bare Cu(111), reaction [C2H3O2]* + Hf(OiPr)4 → OiPr* + [C2H3O2]Hf(OiPr)3* (Hf(OiPr)4 = tetraisopropoxohafnium) at a full inhibitor layer of acetic acid (bound by AcOH → C2H3O2* + ½ H2; 6.7 per nm²), less one molecule per cell,, 1.48 nm² cell, gas at 10 Pa
functional: transition-state theory on optB88-vdW//r2SCAN+rVV10
remark: not checked against measurements; an unconfirmed saddle; with estimated vibrations
log10 k_fwd (k_fwd in s⁻¹, adsorbed reactant) at 250 °C: 4.4

Si(100)-(2×1) surface with one NH2 and one H per dimer and all NH2 groups aligned on one side of the row, reaction N-H* + Ru(EtCp)2 → N-Ru(EtCp)* + EtCpH (Ru(EtCp)2 = bis(ethylcyclopentadienyl)ruthenium) at a full inhibitor layer of butanethiol (bound by BuSH + NH2* → C4H9S* + NH3; 3.4 per nm²), less one molecule per cell,, surface cell area 1.18 nm²
functional: HSE06-D3(BJ)//r2SCAN+rVV10
remark: not checked against measurements
transition-state energy relative to the separated reactants: 2.47 eV
ΔE_r for forming the adsorbed products from the non-interacting reactants: 1.78 eV
ΔE, separated reactants → separated products: 1.79 eV

bare Ru(0001) slab, reaction Si(OH)(OtBu)3 → C12H27O4Si* + H* (by O-H scission; Si(OH)(OtBu)3 = tris(tert-butoxy)(hydroxy)silane) at a full inhibitor layer of (dimethylamino)trimethylsilane (bound by SiMe3(NMe2) → SiC5H14N* + ½ H2; 1.9 per nm²), less one molecule per cell,, 1.57 nm² periodic slab, gas held at 10 Pa
functional: transition-state theory on r2SCAN+rVV10
remark: not checked against measurements; an unconfirmed saddle; assumes that the H is carried off; with estimated vibrations
log10 of the net rate per site in s⁻¹ at 150 °C, ignoring competing reactions: 4.2
log10 of the net rate per site in s⁻¹ at 250 °C, ignoring competing reactions: 4.2
log10 of the net rate per site in s⁻¹ at 350 °C, ignoring competing reactions: 4.1

dried amorphous SiO2, with strained, exposed Si and 1.4 free OH per nm², reaction Hf(MeCp)2Me(OMe) → Hf(MeCp)2(OMe)* + Me* (opening one of the surface's Si-O bonds; Hf(MeCp)2Me(OMe) = methoxo(methyl)bis(methylcyclopentadienyl)hafnium), 1.45 nm² cell, gas at 10 Pa
functional: transition-state theory on optB88-vdW//r2SCAN+rVV10
remark: r2SCAN+rVV10 missed its lab check on sticking probabilities; a higher saddle may lie on the way; one patch of a glass that a learned potential made; the slab has a lower form
log10 of the net rate per site in s⁻¹ at 150 °C, ignoring competing reactions: 1.8
log10 of the net rate per site in s⁻¹ at 250 °C, ignoring competing reactions: 3.7
log10 of the net rate per site in s⁻¹ at 350 °C, ignoring competing reactions: 3.9
log10 of the net rate per site in s⁻¹ at 450 °C, ignoring competing reactions: 3.1